Computed values

Formula & Space group & Case & Theory & Calculated band gap [eV] \\
\hline
tetragonal HoSF & P4/nmm, no. 129 & - & HSE06 & 2.10 \\
tetragonal TaWN & P4/nmm, no. 129 & - & SCAN+rVV10 & 0.00 \\
tetragonal TiNb$_2$Si$_2$(100) surface & P4/mbm, no. 127 & 10.0 Å thick layer & r²SCAN+SOC & 0.00 \\
monoclinic Hg$_2$Zn$_3$S$_4$Se(010) surface & Cm, no. 8 & 3.9 Å thick layer & r2SCAN & 2.27 \\
Ir4Rh5 & I4/mmm & (110) surface, 11.4 Å film & HSE06 & 0.00 \\
tetragonal Ti$_2$Ni$_2$Al(101) surface & P4/mbm, no. 127 & 9.6 Å thick layer & HSE06 & 0.00 \\
monoclinic Ca$_5$LaN$_4$(100) surface & C2/m, no. 12 & 7.6 Å thick layer & HSE06 & 0.00 \\
monoclinic TiVNi$_2$SiGe$_3$ & C2/m, no. 12 & - & r2SCAN & 0.00 \\